- clean Si(001)-2×1 with rebonded SB steps, reaction SiH2(g) → SiH2* (addition to dangling bonds; the Si atom bridges the two sites) at the two atoms of the upper terrace's last dimer (bare Si and bare Si), 4.73 nm² cell: r²SCAN+rVV10 (remark: this method missed its lab check on barriers; no saddle was found; the steps were kept buckled, though a level form with spins is lower in some methods) forward barrier from the beginning of the reaction path 0.00 eV
- gaseous WF3(NH2), name: amidotrifluorotungsten: CCSD(T)//ωB97X-D3(BJ) (remark: not checked against measurements) vertical IP 8.98 eV, adiabatic ionization energy 7.90 eV, vertical electron affinity 1.05 eV, adiabatic electron affinity 1.41 eV, VDE of the anion 1.80 eV
- the reactant complex of the gas-phase insertion TaF5 + SiCl2 → Ta(SiCl2F)F4, singlet: r²SCAN-D4//ωB97X-D3(BJ) (remark: not checked against measurements) ΔH_298 with respect to the isolated reactants -69.2 kJ/mol
- iridium (Fm-3m), suspended (111)-oriented film, 0.89 nm in thickness,, 4 atomic layers, 300 K, current along [10-1]: r²SCAN (remark: not checked against measurements) ballistic conductance per unit width at E − E_F = -0.2 eV 20.9 G₀/nm, ballistic conductance per unit width at E − E_F = -0.1 eV 20.4 G₀/nm, ballistic conductance per unit width at E − E_F = +0.1 eV 19.0 G₀/nm, ballistic conductance per unit width at E − E_F = +0.2 eV 19.2 G₀/nm
- pristine MgO(100), etch step *Mg + *OH + HCl(g) → *Mg-Cl + H2O(g) (HCl turning OH into H2O; once the site has reacted with 1 HCl), 1.41 nm² cell: r²SCAN+rVV10 calculated pre-reaction bandgap of the thin slab with surface states 4.15 eV, calculated electronic gap of the thin slab model at the TS geometry, counting surface states 4.14 eV, calculated thin-slab E_gap incl. surface states after reaction and desorption of any volatile product 3.36 eV
- Pd adatom on a free-standing 1H-MoS2 monolayer with a nearest-neighbour S divacancy in the top layer: HSE06+rVV10 on r²SCAN+rVV10 geometries (remark: the same calculation in r2SCAN+rVV10 missed its lab check) E_b at the lowest-energy site, relative to the free atom (positive = bound) 4.08 eV, ΔE_TS for atom permeation, referenced to the gas-phase atom 0.42 eV, most favorable site energy, adatom on the perfect sheet as reference -1.93 eV, energy change from an adatom on the pristine sheet to the transition state for crossing the sheet 2.58 eV
- free pair of neutral copper and tin atoms, lowest electronic state found, the interaction energy over the bare nuclei's repulsion: scalar-relativistic r²SCAN (remark: not checked against measurements) screening function of the repulsive pair potential at 2.2 Å -0.000216
- boron- and gadolinium-codoped wurtzite AlN, with 8.33% and 8.33% of cation sites occupied, respectively, stress-free, one quasi-random Al40B4Gd4N48 cell: r²SCAN+rVV10 static relative permittivity ε_r normal to c at constant strain 9.48, static dielectric constant along c at fixed strain 10.86